DFT results

r2SCAN predicts that Hf2ZrN (C2221) has a total magnetic moment per atom of 0.00 μB/atom.
r2SCAN+rVV10 gives Pb3GeS4(001) surface (I4/mmm) (remark: perhaps lowered by a distortion) a surface energy of 0.31 J m-2.